harmonic transition-state theory on r²SCAN+rVV10//rev-vdW-DF2 predicts that the reaction cyclo[C(CH3)CH2CH2CHCH]* → MeCpH* + H* on Rh(111) (MeCpH: 1-methylcyclopentadiene) (remark: the same calculation in rev-vdW-DF2 missed its lab check on barriers; the saddle is mainly another motion than the bond's breaking; the slab's lower magnetic state isn't used) has a log₁₀ of the forward rate constant k<sub>f</sub> (s⁻¹) at 200 °C of 8.5, a log₁₀ of the forward rate constant k<sub>f</sub> (s⁻¹) at 300 °C of 9.2, a log₁₀ of the forward rate constant k<sub>f</sub> (s⁻¹) at 400 °C of 9.7 and a log10 of the reverse reaction rate per site in s⁻¹ at unit coverages and 300 °C of 4.3. HISS predicts that self-trapped holes (a peroxide at charge +2) in amorphous InGaZnO4 (on atoms within a few Å of an O site at the top of the valence band, originally bonded to Ga at 1.87 Å, Zn at 1.94 Å, Zn at 2.07 Å, Fermi level at the conduction band minimum, against the perfect film) (remark: a learned potential made the glass; not checked against measurements, and a related check on crystals missed; one site in one model) has a defect formation energy, q = +2 of 3.88 eV. PBE0-D3(BJ)//ωB97X-D3(BJ) predicts that the gas-phase dissociative electron attachment e⁻ + NEt3 → NEt2⁻ + C2H5 (parent molecule: triethylamine) (remark: not checked against measurements) has a reaction threshold energy from thermochemistry at 0 K of 2.38 eV. r²SCAN ΔSCF predicts that C on O's site next to interstitial H in monoclinic HfO2 (P21/c) (charge +1, on the O site with 3 Hf at 2.04 to 2.14 Å, atom: O with 1 C at 1.53 Å and 3 Hf at 2.15 to 2.21 Å, 1.5 Å from the defect) (remark: such values missed their lab check) has an O 1s binding energy shift with respect to the corresponding site in the pristine bulk of 1.85 eV, an O 1s core-level shift with respect to the site-averaged pristine bulk value of 1.60 eV, an initial-state contribution to the O 1s core-level shift relative to the same site in the perfect crystal of 1.84 eV and a final-state term of the O 1s CLS (referenced to the equivalent site in the defect-free bulk) of 0.01 eV. r²SCAN+rVV10//rev-vdW-DF2 gives *CCHCHCCCH<sub>2</sub>CC → *CCHCHCCCHCC + *H over Ir(211) (remark: the same calculation in rev-vdW-DF2 missed its lab check) an activation barrier relative to the adsorbed reactant of 1.08 eV. r2SCAN predicts that Al diffusing interstitially in Nb<sub>2</sub>N (P-31m) (remark: not checked against measurements) has an in-plane migration barrier, (001) plane of 1.86 eV, an E<sub>m</sub> (3D) of 2.37 eV, a solution energy at the highest saddle point, relative to bulk Al of 6.83 eV, a true interstitial energy above the ground-state configuration on a host lattice site of 0.41 eV and a migration barrier for purely interstitial diffusion, without occupying a host lattice site of 1.45 eV. r²SCAN-D4/SMD//B3LYP-D4 predicts that the HF<sub>2</sub>⁻ pathway for Si–O cleavage of the SiO_xN_y model cluster Si(NH<sub>2</sub>)<sub>3</sub>-OSiH<sub>3</sub> in water (3 additional explicit water molecules, 1 M etchant, associative mechanism) (remark: this method missed its lab check; probably overstates the barrier, as another protonated group would leave first) has a Gibbs free energy barrier at 25 °C (largest rise from the reactants or any preceding minimum) of 81.5 kJ mol⁻¹ and a log10 k (Eyring, per bond, k in s⁻¹, 25 °C, 1 M etchant) of -1.5. r2SCAN gives vacancy-compensated Ga-doped Pca2₁ Hf<sub>0.5</sub>Zr<sub>0.5</sub>O<sub>2</sub>, Ga on 6.25% of cation sites and vacancies on 1.56% of O sites ((111) epitaxial film, +2% biaxial strain, alloy modeled by one Hf<sub>15</sub>Zr<sub>15</sub>Ga<sub>2</sub>O<sub>63</sub> SQS) (remark: not checked against measurements) a mean static k value at fixed strain of 31.6, an out-of-plane static relative permittivity of the film, strain-clamped of 34.6, an ε<sub>∞</sub> (mean) of 4.78, a low-frequency dielectric constant along [100], the long axis, at constant strain of 21.0, a b-axis static k value at fixed strain of 31.7 and a κ along the polar axis c (static, fixed strain) of 42.2. r²SCAN on r²SCAN+rVV10 geometries predicts that the reaction Al-O + H2O → Al-OH + H-O of one molecule with one Al-O bond in MgAl<sub>2</sub>O<sub>4</sub> in non-crystalline form (single site picked for low TS energy, d(Al–O) = 1.84 Å, attacked Al coordination 5 O, leaving O coordination 2 Al + 1 Mg, angles to the bond at that O = 94°, 141°) (remark: barely checked against measurements; a learned potential made the glass; other bonds change too; probably about 0.2 eV too low, to judge by coupled cluster on molecules; the search is unsure in glasses with a metal; leaves out any barrier to the bond's final parting) has a transition-state energy relative to the gas-phase molecule and pristine glass of 0.08 eV. LAK on r²SCAN geometries predicts that an O atom (bonded to 2 In and 1 Ga; to 3 In and 1 Ga without the defect; 2.32 Å from the defect) at an O vacancy holding two H (charge 0; as two H on metals; the missing O was bonded to 1 In and 2 Ga; nearest metals Ga at 1.8 Å, In at 2.1 Å, Ga at 2.5 Å, Zn at 3.3 Å and Ga at 3.4 Å) in amorphous InGaZnO_x (In/Ga/Zn molar ratio 2/3/1) (remark: such values missed their lab check; a learned potential made the glass) has a C_Q(¹⁷O) of -3.88 MHz. HSE06-D3(BJ)//r²SCAN+rVV10 gives AsH3 adsorbed on Si(110), with one H on each top Si atom (1.25 nm² cell) (remark: not checked against measurements) an E<sub>ads</sub> of the molecule (negative = bound) of -0.23 eV. r2SCAN gives an extra Zn atom in amorphous SiO2 (Fermi level at mid-gap) (remark: not checked against measurements; a learned potential made the glass; no lower charge was tried) an energetically favored charge state of 0.00 e.